compound  case  theory  remark  log10 k_b (s⁻¹ per site, unit coverages) at 300 °C
Langmuir–Hinshelwood step RhCl(PF3)2* + Al(CH3)2* → Al(CH3)2Cl* + Rh(PF3)2* on Rh(100)  -  harmonic transition-state theory on RPBE//rev-vdW-DF2  a ligand is bound by another atom than usual  13.0
reaction Ni(dmap)* → Ni* + dmap* on Al/Ni-terminated NiAl(110) precovered with 5.3 Al(CH3) per nm²  0.94 nm² cell, dmap: 1-dimethylamino-2-propoxide  harmonic transition-state theory on r2SCAN+rVV10//rev-vdW-DF2  the same calculation in rev-vdW-DF2 missed its lab check on clean surfaces' barriers; an adsorbed state may be short-lived; the saddle has no imaginary mode on a rigid slab; a lower path may have been missed; DFT didn't follow the whole path  1.1